BaPdInSn2 intermetallic (I4mm), (100) surface plane, thickness t = 4.8 Å
functional: r2SCAN meta-GGA
E_surf: 0.7 J/m2

Au2Ag7 intermetallic (P-62m), (10-10) surface plane, thickness t = 6.9 Å
functional: DFT (PBEsol)
E_surf: 1.0 J/m2

Ti5MoZn4 intermetallic (P4/mmm), (110) surface plane, thickness t = 6.7 Å
functional: SevenNet-l3i5 (machine-learned potential)
E_surf: 1.5 J/m2

CsRbY2Se4 (cesium rubidium yttrium selenide) (P-6m2), (11-20) surface plane, thickness t = 8.4 Å
functional: SevenNet-0 (machine-learned potential)
E_surf: 0.4 J/m2

Y8C4Bi (C2/m), (110) surface plane, thickness t = 3.5 Å
functional: HSE06 hybrid DFT
remark: doubtful: it includes the strain energy of another functional's geometry
E_surf: 1.0 J/m2

BeZn3S4 (beryllium zinc sulfide) (I-42m), (100) surface plane, thickness t = 13.1 Å
functional: vdW-DF2
remark: doubtful: it includes the strain energy of another functional's geometry
E_surf: 1.3 J/m2

SrRhCoSi2 (I-4m2), (100) surface, 8.0 Å film
functional: BLYP
remark: doubtful: it includes the strain energy of another functional's geometry
E_surf: 1.1 J/m2

LaIrAl2 intermetallic (Cmcm), (001) surface plane, thickness t = 14.6 Å
functional: DFT (PBEsol)
E_surf: 1.5 J/m2

FrCuO (francium copper oxide) (Cmcm), (100) surface plane, thickness t = 9.1 Å
functional: r²SCAN+D4
E_surf: 0.3 J/m2

Rb2TiCl4Br2 (I4/mmm), (100) surface plane, thickness t = 3.6 Å
functional: DFT-LDA
remark: doubtful: it includes the strain energy of another functional's geometry
E_surf: 0.2 J/m2

VMo2 intermetallic (Cmcm), (010) surface plane, thickness t = 19.5 Å
functional: DFT-LDA
remark: doubtful: it includes the strain energy of another functional's geometry
E_surf: 3.3 J/m2

Ti2TaCo3 intermetallic (Imma), (001) surface plane, thickness t = 11.8 Å
functional: r2SCAN meta-GGA
E_surf: 2.5 J/m2

HfFeNiSi2 (hafnium iron nickel silicide) (I-4m2), (100) surface plane, thickness t = 5.5 Å
functional: HSE06 hybrid DFT
remark: doubtful: it includes the strain energy of another functional's geometry
E_surf: 2.1 J/m2

L12 ScRh3, (111) surface plane, thickness t = 4.5 Å
functional: r²SCAN+SOC
E_surf: 2.0 J/m2

Hf6CN5 (Cmmm), (010) surface plane, thickness t = 6.8 Å
functional: WC
remark: doubtful: it includes the strain energy of another functional's geometry
E_surf: 1.7 J/m2

BaNiF6 (barium nickel fluoride) (R-3m), (11-20) surface plane, thickness t = 7.3 Å
functional: DFT (PBEsol)
E_surf: 0.2 J/m2